DFT results

| Crystal | System | Theory | Remark | Average length of the stretching bonds [Å] | Cartesian spring constant between the bonded atoms along the internuclear axis [eV/Å²] |
|---|---|---|---|---|---|
| hydroxylated m-HfO2(-111) with 2.3 terminal and 2.3 bridging OH groups per nm² | band of the antisymmetric Hf-O stretch of O bonded to C and two Hf (mixed with the symmetric Hf-O stretch of OH bonded to two Hf; one mode per cell) at the reacting site after the step O-H* + Hf(OMe)4 → O-Hf(OMe)3* + MeOH, 1.3 nm² cell | r²SCAN+rVV10 | the product may have lower forms | 2.064 | 11.3 |
| Q³ α-cristobalite SiO2(101) surface (4.9 SiOH nm⁻²) | band of the O-H stretch of OH bonded to Si (one mode per cell) at the reacting site after the step O-HfCl3* + HCOOH → O-HfCl2(O2CH)* + HCl (earlier: HfCl4 binds at O-H and loses Cl as HCl), 1.6 nm² cell | r²SCAN+rVV10 | the product may have lower forms | 0.961 | 50.1 |